DFT results

At the rVV10 level, an ultrathin sheet of MoSSe3W (Pmc2_1) (1 monolayer) (remark: doubtful) shows an electron affinity χ of 4.1 eV.
According to r²SCAN, the (110) face of beta-cristobalite-type germanium oxide (I-42d) (t_film = 5.4 Å) has a VBM depth below vacuum of 8.3 eV.